Simulation summary

PET-MAD-S 1.6+D3(BJ) (machine-learned potential) run on B2TeSeS2 (space group #2) finished: formation energy = -0.25 eV per atom
PBEsol+D3 run on (10-10) TlBaSb surface (space group #186), thickness t = 12.6 Å finished: IP = 3.24 eV
SOGGA run on Rb2LiCrI6, (10-10) film, about 14 Å thick (on the ordered crystal's own axes), with Cl for the outermost I finished: magnetization M = 0.30 μB per atom
hybrid DFT (HSE06) run on (100) VGeSb surface (space group #129), thickness t = 7.2 Å (remark: doubtful: it includes the strain energy of another functional's geometry) finished: γ_surf = 1.07 J/m²
HLE17 run on cadmium oxide, (101)-oriented film, thickness ≈ 10 Å, Hg substituted for the outermost Cd finished: calculated Eg (direct) = 1.976 eV
ωB97X run on rock-salt magnesium selenide finished: photon energy at which the absorption coefficient reaches 10 μm⁻¹ = 8.674 eV, reflectance R at λ = 589 nm = 11.16 %, refractive index at 589 nm = 2.003, absorption index k at 589 nm = 0.000, refractive index at 193 nm = 2.311, absorption index k at 193 nm = 0.000; vs observed: refractive index 2.44 (rock salt, at 589 nm)
N12 run on (001) BeLiN surface (space group #14), thickness t = 7.1 Å finished: CBM depth below vacuum = 3.32 eV
EAM (force field) run on Al5CuNi2Ti2 (space group #127) finished: K0 = 82 GPa